DFT results

DLPNO-CCSD(T)/CBS//B3LYP-D4 plus ωB97M-V/SMD solvation run on aqueous-phase Si–H scission of Si(OH)3-H by HF, 3 further explicit waters, etchant at 1 mol/L, an alternative to the lowest path found, associative path (remark: this method missed its lab check) finished: Gibbs free energy barrier at 25 °C (largest rise from the reactants or any preceding minimum) = 82.7 kJ mol⁻¹
ωB97M-V/SMD//B3LYP-D4 run on reaction in water in which Br2 oxidizes the Si–H bond of SiH(SiH3)2–H (a molecular model of silicon), 3 further explicit waters, etchant at 1 mol/L, one-step oxidation (remark: this method missed its lab check; rough, as its top isn't a saddle) finished: Gibbs free energy barrier at 25 °C (largest rise from the reactants or any preceding minimum) = 42.7 kJ mol⁻¹, common logarithm of the transition-state theory (TST) rate per bond per second in 1 molar etchant at 25 °C = 5.3, log_10 of the per-bond second-order Eyring rate constant (M⁻¹ s⁻¹) at 25 °C in the dilute limit = 5.3
ωB97M-V/C-PCM//B3LYP-D4 run on Si–Si cleavage step in silicon wet etching by aqueous HF/acetic acid (cluster model Si(OH)3-SiH3), 3 further explicit waters, etchant at 1 mol/L, its parts already together, associative path (remark: this method missed its lab check) finished: Gibbs free energy barrier at 25 °C (largest rise from the reactants or any preceding minimum) = 78.5 kJ mol⁻¹, common logarithm of the transition-state theory (TST) rate per bond per second with 1 molar pre-associated etchant at 25 °C = -1.0
PBE0-D3(BJ)/SMD//B3LYP-D4 run on aqueous reaction Si(NH2)2F-NHSiH3 + F⁻ (Si–N cleavage, SiN_x cluster model), 2 further explicit waters, etchant at 1 mol/L, associative path (remark: this method missed its lab check; ωB97M-V's Si-N barriers are far below those from measured etch rates) finished: ΔG‡(25 °C, largest rise from reactants or any earlier minimum, incl. off-path) = 74.7 kJ mol⁻¹, common logarithm of the transition-state theory (TST) rate per bond per second in 1 molar etchant at 25 °C = -0.3